r²SCAN+rVV10 predicts that the band of the torsion of OH bonded to Hf (mixed with the Hf-O stretch of OH bonded to Hf; one mode per cell) at the reacting site before the step O-H* + SiMe3(NMe2) → O-SiMe3* + HNMe2 on hydroxylated monoclinic HfO2(-111) with terminal and bridging OH densities of 2.3 and 2.3 nm⁻² respectively (cell area 1.3 nm²) (remark: not checked against measurements) has an infrared intensity I_⊥ (per cell, field perpendicular to the surface plane) of 62 km/mol.
HSE06 (relaxed in HSE06) + transition-state theory with r²SCAN prefactors predicts that a pair of hydrogen atoms in a single oxygen vacancy in a-InGaZnO4 at a low density of 4.75 g/cm³ (averaged over sites) (remark: a learned potential made the glass; not checked against measurements; a larger cell would probably lower r2SCAN's barrier at some sites) has a log10(Γ/s⁻¹) of the minimum-barrier 2 H(metal) → H(metal) + hydroxyl transition, q = 0, T = 100 °C of -4.3, a log10(Γ/s⁻¹) of the minimum-barrier 2 H(metal) → H(metal) + hydroxyl transition, q = 0, T = 250 °C of 0.7 and a log10(Γ/s⁻¹) of the minimum-barrier 2 H(metal) → H(metal) + hydroxyl transition, q = 0, T = 400 °C of 3.6.